DFT results

DFT-r2SCAN predicts that Ta₂Ca₂O₇ (Fd3̄m, No. 227) (uniaxial [111] strain of -4.5%, laterally clamped) has an energy relative to the unstrained cell of 27.62 meV/atom and a uniaxial stress, positive in tension of -15.60 GPa. DFT-HSE06 gives ordered Sc₀.₅Ga₀.₅N (Pmm2, No. 25) (lattice parameters set to ScInN₂ values) a calculated smallest direct gap of 1.793 eV.